{"compound": "intermetallic SrIrGa3Al", "space_group": "Pmma", "method": "r2SCAN", "formation energy [eV per atom]": -0.59}
{"compound": "potassium lithium mercury bromide KLiHgBr4", "space_group": "P21/m", "method": "r2SCAN+rVV10", "per-atom electron population of the occupied K(3p) states": 6.0, "barycentre of the filled part of the K 3p band referenced to the valence band edge Ev [eV]": -12.27, "per-atom electron population of the occupied Hg(5d) states": 10, "barycentre of the filled part of the Hg 5d band referenced to the valence band edge Ev [eV]": -5.63, "per-atom electron population of the occupied Br(4p) states": 5.6, "barycentre of the filled part of the Br 4p band referenced to the valence band edge Ev [eV]": -1.34}
{"compound": "intermetallic Ba2Zn2In", "space_group": "Immm", "method": "r2SCAN", "per-atom electron population of the occupied In(5p) states": 3.7, "In 5p-band center vs. EF (occupied states) [eV]": -1.85}
{"compound": "zirconium nickel phosphide Zr2NiP2", "space_group": "P63/mmc", "method": "r2SCAN", "remark": "metallic, and in good metals electrons carry most of the heat", "carrier thermal conductivity at 300 K according to the Wiedemann–Franz law [W/(m K)]": 23, "Pugh's ratio B/G": 1.80, "longitudinal sound velocity vL [km/s]": 6.82, "transverse acoustic velocity [km/s]": 3.85, "average speed of sound [km/s]": 4.29, "Debye temperature [K]": 506, "theoretical minimum κL [W/(m K)]": 1.3}